Computed values

In2ScGa2AlN6 in Cm was studied in r2SCAN (remark: doubtful: it includes the strain energy of another functional's geometry), where its energy of mixing from In2Ga3AlN6 and In2Sc3AlN6 in the Cm structure equals 20.23 meV/atom.